First-principles data

Compound & Symmetry & Functional & Total magnetic moment per atom [μB per atom] & measured \\
\hline
MoCoAs & Pnma & r2SCAN meta-GGA & 0.02 & - \\
Au₂F₈Rb & P-1, No. 2 & r2SCAN meta-GGA & 0.09 & - \\
PtRhSnTi & I-4m2, No. 119 & r2SCAN meta-GGA & 0.22 & - \\
CoRhSc₄ & C2/c, No. 15 & r2SCAN meta-GGA & 0.00 & - \\
F₅Mn₃O & Cm, No. 8 & r2SCAN+U & 1.00 & - \\
CoRh4Zn2Ge & P4/mmm & r2SCAN meta-GGA & 0.42 & - \\
F₃NaNi & Cmcm, No. 63 & r2SCAN+U & 0.00 & F3NaNi (phase not stated): saturation moment per atom 0.0118 μB (in a saturating field, 77 K, weak ferromagnetic moment of canted antiferromagnet) \\
SrCaCuO3 & Imm2 & r2SCAN meta-GGA & 0.00 & - \\